First-principles data

r2SCAN+SOC predicts that a neutral palladium vacancy in Pd2NiTe6 [#162] (27-atom cell, μi = μi(pure element)) has an E_f of 1.7 eV.
r2SCAN meta-GGA predicts that a neutral Pt-on-Al antisite in Pt5AlSi [P4/mmm] (28-atom cell, from the pure elements) has an E_f of 3.4 eV.
SevenNet-0 (machine-learned potential) predicts that a neutral Ca vacancy (12-fold site) in Ca3Ga4Al2 [C2/m] (27-atom cell, from the pure elements) has an E_f of 2.1 eV.
optB88-vdW gives a neutral H interstitial in La2Ru5Si4 [Fmmm] (33-atom cell, from the pure elements) (remark: doubtful: it includes the strain energy of another functional's geometry) an E_f of -0.4 eV.
DFT (PBEsol) predicts that a neutral I vacancy (4-fold site) in Na2YAgI6 [R3] (30-atom cell, from the pure elements) has an E_f of 3.0 eV.
r2SCAN meta-GGA gives a neutral gold-on-palladium antisite defect in Pd6AuSn12 [#148] (38-atom cell, μi = μi(pure element)) an E_f of 0.7 eV.
DFT (PBEsol) gives a neutral selenium vacancy (site 2 of 2) in BeZnSe2 [#26] (32-atom cell, μi = μi(pure element)) an E_f of 3.5 eV.
r2SCAN+SOC gives a neutral sulfur vacancy (3-fold site) in CaSn2S4 [#40] (28-atom cell, μi = μi(pure element)) an E_f of 1.2 eV.